Task: estimate the r2SCAN+rVV10 result for perovskite BaZrO3 with 2 Nd for Ba and 1 Ba vacancy in 8 formula units (lowest arrangement found, stress-free, space group Pmm2) (remark: not checked against measurements).
Answer: average bond length at the Nd sites 2.539 Å, shortest Nd–ligand distance 2.418 Å, effective coordination number (ECoN) of Nd 7.3, largest neodymium shift from the ideal position 0.53 Å, average bond length at the Ba sites 2.880 Å and shortest Ba–ligand distance 2.681 Å

Task: estimate the ωB97M-V//ωB97X-D3(BJ) result for the gas-phase dissociation AsCl2(OiPr)⁻ → AsCl(OiPr) + Cl⁻ (remark: not checked against measurements).
Answer: dissociation energy (T = 0 K) 1.17 eV

Q: What does HSE06 (partly with r2SCAN force constants) + T-matrix and Boltzmann transport give for Cl on As's site in cubic BAs (F-43m) (charge +2, no free-carrier scattering) (remark: the same calculation in r2SCAN missed its lab check on dopants that give free carriers; from a small supercell, whose images affect the defect strongly; rough, as an atom is too loosely held to be harmonic)?
A: The critical defect concentration for a 10% drop in κL at 300 K is 4e+17 cm⁻³ and the critical defect concentration for a 50% drop in κL at 300 K is 3.9e+18 cm⁻³.

Task: estimate the rev-vdW-DF2 result for the elementary step HCOOH* → CHOH* + O* on O-covered Ru(0001) with 5.9 preadsorbed O atoms per nm² (1.02 nm² surface supercell) (remark: this method missed its lab check on clean surfaces' barriers; the barrier may be too high, as the path starts above the reactants' lowest state).
Answer: Ea from the adsorbed reactant 1.17 eV, Ea of the reverse step, with the products adsorbed apart as the reference 0.92 eV and difference in gas-referenced transition-state energy between the covered and clean surfaces (covered − clean) 0.43 eV

Task: estimate the rev-vdW-DF2 result for Rh(EtCp)(chd) adsorbed on Rh(111) precovered with 5.7 NH per nm² (1.57 nm² cell, chd: 1,3-cyclohexadiene).
Answer: net charge of the adsorbed species by Bader analysis -0.05 e, ΔΦ_ads 0.03 eV and wavenumber of the stiffest harmonic adsorbate mode 3145 1/cm

Q: What does PBE0-D3(BJ)/SMD//B3LYP-D4 give for the aqueous cleavage of the Si-O bond of Si(CH3)2-O in the ring Si(CH3)2O(SiH2O) (a cluster model of a low-k organosilicate) by HF with H3O⁺ (with 3 extra water molecules treated explicitly, 1 mol L⁻¹ preassembled etchant, via an associative pathway) (remark: this method missed its lab check; in ωB97M-V/SMD it lies below a neighboring minimum, so is no barrier from that side)?
A: The ΔG(separated reactants → TS2) at 25 °C (H transfer) is 34.9 kJ mol⁻¹.

Task: estimate the r2SCAN on HSE06 geometries result for Sc on Al's site next to a vacancy of N in wurtzite AlN (P63mc) (charge 0, spin 1/2, about Cs symmetry, nucleus: Al with 3 N at 1.88 to 1.90 Å, 2.93 Å from the atom with the most spin) (remark: the isotropic part lacks core polarization).
Answer: ²⁷Al isotropic hyperfine coupling constant -43.2 MHz and b(²⁷Al) = (A∥ − A_iso)/2 -2.85 MHz

Task: estimate the LAK on r2SCAN geometries result for fluorine-doped rutile GeO2 (P42/mnm), 1.04% O-site substitution, 7.5×10²⁰ cm⁻³ (periodic dopants in charge state q = 0, undoped lattice parameters from r2SCAN, w/o SOC) (remark: the same calculation in HSE06 missed its lab check).
Answer: calculated Δ(EC − EV) of the pristine host with the same density n of jellium-compensated electrons 0.003 eV, shift of the absorption edge to higher energy in the dopant-free host with the same number of extra electrons in jellium 1.027 eV, electron optical mass in the jellium-doped pure host at equal carrier density 0.415 m₀ and unscreened Drude plasma energy with the dopants replaced by jellium at the same free-electron density 1.57 eV